First-principles data

formula; symmetry; case; functional; mean atomic volume [A^3/atom]
trigonal Ge2Bi2S5; P-3m1; +1.2% isotropic strain within the (0001) plane; LDA; 22.1
orthorhombic W-Co-Ag compound W2Co3Ag3; Amm2; under 7.5 GPa pressure; r²SCAN; 13.8